AlZnAsSe (R3m, No. 160), Li at the Zn position | r2SCAN with HSE06 band edges (remark: further charges may be stable) | charge-state transition level (0/1−) referenced to the VBM 0.51 eV | charge-state transition level (0/1−) under the CBM 1.90 eV
C40 CrSi2 (P6222), N on Si's site | r2SCAN with HSE06 band edges (remark: further charges may be stable) | charge-state transition level (1−/3−) referenced to the VBM 0.56 eV | charge-state transition level (1−/3−) under the CBM 0.81 eV
Bi6MgO16S2 (C2, No. 5), O vacancy, site multiplicity 2, Wyckoff letter b, coordinates 0, 0.28, 0.5 | hybrid DFT (HSE06) | charge-state transition level (2+/0) referenced to the VBM 2.68 eV | charge-state transition level (2+/0) under the CBM 1.62 eV
monoclinic HfO2 (P21/c), In on Hf's site next to a vacancy of O | DFT (r2SCAN) | charge-state transition level (1+/1−) referenced to the VBM 2.75 eV | charge-state transition level (1−/2−) referenced to the VBM 4.64 eV | charge-state transition level (2−/3−) referenced to the VBM 4.86 eV
silver tantalate (R-3c, No. 167), interstitial Ta | r2SCAN with HSE06 band edges | charge-state transition level (5+/4+) referenced to the VBM 2.87 eV | charge-state transition level (5+/4+) under the CBM 0.50 eV | charge-state transition level (4+/1+) referenced to the VBM 3.19 eV | charge-state transition level (4+/1+) under the CBM 0.18 eV
yttrium oxytungstate (P212121, No. 19), N at the O position, 4a (0.18, 0.64, 0.82) | hybrid DFT (HSE06) (remark: further charges may be stable) | charge-state transition level (3+/2+) referenced to the VBM 1.25 eV | charge-state transition level (3+/2+) under the CBM 3.74 eV | charge-state transition level (2+/1+) referenced to the VBM 1.83 eV | charge-state transition level (2+/1+) under the CBM 3.16 eV | charge-state transition level (1+/1−) referenced to the VBM 2.11 eV | charge-state transition level (1+/1−) under the CBM 2.88 eV
silver fluorosulfate (P21, No. 4), Ag vacancy, 2a (0.21, 0, 0.19) | r2SCAN with HSE06 band edges (remark: further charges may be stable; Its formation energy is below zero at every Fermi level, so either the crystal takes up this defect in bulk, or a competing phase that would limit it isn't listed) | charge-state transition level (0/1−) referenced to the VBM 1.74 eV | charge-state transition level (0/1−) under the CBM 2.66 eV
thorium nitride iodide (P4/nmm, No. 129), H interstitial | hybrid DFT (HSE06) | charge-state transition level (1+/1−) referenced to the VBM 2.49 eV | charge-state transition level (1+/1−) under the CBM 1.23 eV
stibioclaudetite (SbAsO3), O vacancy, 4e (0.14, 0.21, 0.57) | DD-RSH-CAM (remark: further charges may be stable) | charge-state transition level (2+/0) referenced to the VBM 2.21 eV | charge-state transition level (2+/0) under the CBM 3.18 eV | charge-state transition level (0/2−) referenced to the VBM 4.44 eV | charge-state transition level (0/2−) under the CBM 0.94 eV
Ca2TiO4 (Pnma), F on O's site, site 8d at 0.16 0.54 0.28 | hybrid DFT (HSE06) | charge-state transition level (1+/0) referenced to the VBM 4.38 eV | charge-state transition level (1+/0) under the CBM 1.45 eV | charge-state transition level (0/1−) referenced to the VBM 5.53 eV | charge-state transition level (0/1−) under the CBM 0.30 eV
InAlSb2 (P-4m2), Sb on In's site | DD-RSH-CAM (remark: further charges may be stable) | charge-state transition level (2+/1+) referenced to the VBM 0.41 eV | charge-state transition level (2+/1+) under the CBM 0.93 eV | charge-state transition level (1+/0) referenced to the VBM 0.78 eV | charge-state transition level (1+/0) under the CBM 0.56 eV
Cu2MoO4 (Fddd), O vacancy | hybrid DFT (HSE06) | charge-state transition level (0/1−) referenced to the VBM 1.79 eV | charge-state transition level (0/1−) under the CBM 0.75 eV
strontium gallium tantalate (I4/m, No. 87), F at the O position, Wyck. 8h, x/a = 0.22, y/b = 0.28, z/c = 0 | r2SCAN with HSE06 band edges (remark: further charges may be stable) | charge-state transition level (1+/0) referenced to the VBM 4.66 eV | charge-state transition level (1+/0) under the CBM 1.00 eV
Ga3CuAs2Se2 (P-4m2, No. 115), Tb at the Cu position | r2SCAN with HSE06 band edges (remark: further charges may be stable; 4f levels left out) | charge-state transition level (2+/1+) referenced to the VBM 0.94 eV | charge-state transition level (2+/1+) under the CBM 0.03 eV | charge-state transition level (1+/0) referenced to the VBM 0.96 eV | charge-state transition level (1+/0) under the CBM 0.01 eV
tricalcium tungstate (P21/c, No. 14), interstitial O | r2SCAN with HSE06 band edges (remark: further charges may be stable) | charge-state transition level (2+/1+) referenced to the VBM 0.86 eV | charge-state transition level (2+/1+) under the CBM 3.82 eV | charge-state transition level (1+/0) referenced to the VBM 1.29 eV | charge-state transition level (1+/0) under the CBM 3.39 eV | charge-state transition level (0/2−) referenced to the VBM 2.93 eV | charge-state transition level (0/2−) under the CBM 1.75 eV
CsCa(N3)3·H2O (P-1), F on O's site | hybrid DFT (HSE06) | charge-state transition level (1+/1−) referenced to the VBM 2.49 eV | charge-state transition level (1+/1−) under the CBM 2.92 eV
SiSeS (Cmmm), P on Si's site | r2SCAN+rVV10 with HSE06 band edges | charge-state transition level (1+/0) referenced to the VBM 1.56 eV | charge-state transition level (1+/0) under the CBM 1.48 eV | charge-state transition level (0/1−) referenced to the VBM 1.84 eV | charge-state transition level (0/1−) under the CBM 1.20 eV
ThNBr (P4/nmm), N vacancy | DD-RSH-CAM (remark: further charges may be stable) | charge-state transition level (3+/2+) referenced to the VBM 1.50 eV | charge-state transition level (3+/2+) under the CBM 2.65 eV | charge-state transition level (2+/1+) referenced to the VBM 2.33 eV | charge-state transition level (2+/1+) under the CBM 1.82 eV
C10H12CdN4O4 (P-1), H vacancy, site 2i at 0.32 0.55 0.2 | DD-RSH-CAM | charge-state transition level (1+/0) referenced to the VBM 3.65 eV | charge-state transition level (1+/0) under the CBM 3.11 eV | charge-state transition level (0/1−) referenced to the VBM 3.97 eV | charge-state transition level (0/1−) under the CBM 2.79 eV
scheelite-type strontium molybdate (I41/a, No. 88), interstitial O | hybrid DFT (HSE06) (remark: further charges may be stable) | charge-state transition level (1+/0) referenced to the VBM 1.17 eV | charge-state transition level (1+/0) under the CBM 4.07 eV | charge-state transition level (0/1−) referenced to the VBM 3.50 eV | charge-state transition level (0/1−) under the CBM 1.74 eV | charge-state transition level (1−/2−) referenced to the VBM 3.54 eV | charge-state transition level (1−/2−) under the CBM 1.70 eV
Ba3Nb2O18P4 (P-1, No. 2), H interstitial | r2SCAN with HSE06 band edges | charge-state transition level (1+/0) referenced to the VBM 3.60 eV | charge-state transition level (1+/0) under the CBM 1.30 eV | charge-state transition level (0/1−) referenced to the VBM 4.58 eV | charge-state transition level (0/1−) under the CBM 0.31 eV
barium magnesium carbonate (R-3, No. 148), Al at the Mg position | hybrid DFT (HSE06) | charge-state transition level (1+/0) referenced to the VBM 5.21 eV | charge-state transition level (1+/0) under the CBM 1.04 eV | charge-state transition level (2−/3−) referenced to the VBM 5.82 eV | charge-state transition level (2−/3−) under the CBM 0.44 eV
Ga4CaBaO8 (Imm2, No. 44), Ga vacancy | hybrid DFT (HSE06) | charge-state transition level (3+/2+) referenced to the VBM 0.83 eV | charge-state transition level (3+/2+) under the CBM 4.10 eV | charge-state transition level (2+/1+) referenced to the VBM 1.17 eV | charge-state transition level (2+/1+) under the CBM 3.76 eV | charge-state transition level (1+/1−) referenced to the VBM 2.32 eV | charge-state transition level (1+/1−) under the CBM 2.61 eV
Hg2MgSe3 (Imm2, No. 44), Se vacancy, Wyckoff position 4d (0, 0.16, 0.25) | hybrid DFT (HSE06) (remark: further charges may be stable) | charge-state transition level (2+/1+) referenced to the VBM 0.95 eV | charge-state transition level (2+/1+) under the CBM 0.02 eV | charge-state transition level (1+/0) referenced to the VBM 0.97 eV | charge-state transition level (1+/0) under the CBM 0.00 eV
cubic zirconium oxysulfide, Fe at the Zr position | r2SCAN with HSE06 band edges | charge-state transition level (3+/2+) referenced to the VBM 0.04 eV | charge-state transition level (3+/2+) under the CBM 3.50 eV | charge-state transition level (2+/0) referenced to the VBM 0.54 eV | charge-state transition level (2+/0) under the CBM 3.00 eV | charge-state transition level (0/1−) referenced to the VBM 0.56 eV | charge-state transition level (0/1−) under the CBM 2.98 eV
CuCaN (P42/mmc, No. 131), interstitial Cu | DD-RSH-CAM | charge-state transition level (1+/0) referenced to the VBM 1.88 eV | charge-state transition level (1+/0) under the CBM 0.01 eV
ordered Hf0.5Zr0.5O2 (Pc, No. 7), pair made of Al at the Hf position and C at the O position, ordered alloy | PBE0 | charge-state transition level (3+/0) referenced to the VBM 3.83 eV | charge-state transition level (0/3−) referenced to the VBM 3.96 eV
InCdAgS3 (Cm, No. 8), antisite In on the Cd sublattice | hybrid DFT (HSE06) | charge-state transition level (1+/0) referenced to the VBM 1.23 eV | charge-state transition level (1+/0) under the CBM 0.02 eV
MgAgAsO4 (I-4, No. 82), F at the O position | hybrid DFT (HSE06) | charge-state transition level (1+/1−) referenced to the VBM 2.28 eV | charge-state transition level (1+/1−) under the CBM 1.23 eV
SrLi4P2 (R-3m, No. 166), Li vacancy, on the 6c site with fractional coordinates (0, 0, 0.43) | r2SCAN with HSE06 band edges | charge-state transition level (0/1−) referenced to the VBM 0.04 eV | charge-state transition level (0/1−) under the CBM 1.61 eV
In2TeO6 (P321), interstitial H | DD-RSH-CAM | charge-state transition level (1+/0) referenced to the VBM 4.40 eV | charge-state transition level (1+/0) under the CBM 0.03 eV
wurtzite-derived magnesium germanium nitride, antisite N on the Ge sublattice | r2SCAN with HSE06 band edges | charge-state transition level (1+/0) referenced to the VBM 1.82 eV | charge-state transition level (1+/0) under the CBM 2.32 eV | charge-state transition level (0/1−) referenced to the VBM 3.00 eV | charge-state transition level (0/1−) under the CBM 1.14 eV